DFT results

With HSE06, we obtain for the adsorbed Ni atom on suspended monolayer GeSe with the puckered, black-phosphorus-like structure (remark: the same atoms are lower as another defect; such sites, shapes and spins missed their lab check) an elevation of the nickel atom above the sheet's outer plane of atoms with charge +1 of 0.63 Å, a Bader (QTAIM) charge of the Ni atom, q = +1 of 0.28 e, a spin magnetic moment per supercell, charge state 0 of 0.0 μB, a nearest-neighbor Ni–Se distance in charge state 0 of 2.23 Å, a Bader (QTAIM) charge of the Ni atom, q = 0 of -0.05 e and a spin magnetic moment per supercell, charge state -1 of 1 μB.